DFT results

With HISS, we obtain for Rh substituting for Ca in CaF2 [Pnma] (1 in 8) a calculated largest spacing between adjacent energy levels near the Fermi level of 5.279 eV, a calculated ε(lowest unoccupied) − ε(highest occupied) of 5.279 eV, a total magnetic moment per cell of 3 μ_B and a maximum spin magnetic moment on a single atom of 2.468 μ_B. In experiments on undoped CaF2 (Fm-3m), the band gap is 12.0 eV (298 K).
With HSE, we obtain for In4PAs2Sb [P-42m] a calculated largest spacing between adjacent energy levels near the Fermi level of 0.286 eV and a calculated ε(lowest unoccupied) − ε(highest occupied) of 0.286 eV.